Computed values

amorphous SiO2 with 4.1 OH groups per square nanometer, reaction O-H* + (O)2Si(SiCl3)Cl* → (O)3Si(SiCl3)* + HCl (later ligand exchange; following O-H* + Si2Cl6 → O-Si(SiCl3)Cl2* + HCl and then O-H* + O-Si(SiCl3)Cl2* → (O)2Si(SiCl3)Cl* + HCl; the grafted Si is bonded to two O of the surface; SiCl3 = trichlorosilyl), 1.45 nm² cell
functional: r²SCAN+rVV10
remark: may be largely strain; one patch of a glass that a learned potential made
formed Si-O bond length in the final state (FS): 1.70 Å

Si(100)-(2×1), with one H on each dimer atom, etch step (*Si)2(*SiH)SiH + H2O(g) → (*Si)(*SiH)SiH(OH) + *SiH (H2O breaking the Si-Si back bond), 1.18 nm² cell
functional: r²SCAN+rVV10
d_Si-O (new bond, product): 1.66 Å
d_Si-H (new bond, product): 1.49 Å

hydroxyl-terminated α-Al2O3(0001), 15.3 bridging OH per nm², reaction O-H* + SiH(NMe2)3 → O-SiH(NMe2)2* + HNMe2 (first ligand exchange), 1.37 nm² cell
functional: r²SCAN+rVV10
formed Si-O bond length in the final state (FS): 1.63 Å

a-Si3N4 with 4.3 NH2/nm² and 4.3 NH/nm², etch step (*N)2SiF2 + H2O(g) → (*N)SiF2(OH) + *NH (H2O breaking the Si-N back bond; once the site has reacted with 1 HF), at the Si that starts bonded to F at 1.59, F at 1.61, N at 1.73 and N at 1.75 Å, whose 1.73 Å bond breaks, 1.16 nm² cell
functional: r²SCAN+rVV10
remark: its edge-sharing tetrahedra may be unusually reactive; one patch of a glass that a learned potential made; one site of one small amorphous model; the surface is metastable, as it has a lower form
equilibrium length of the product's new Si-O bond: 1.71 Å
equilibrium length of the product's new N-H bond: 1.04 Å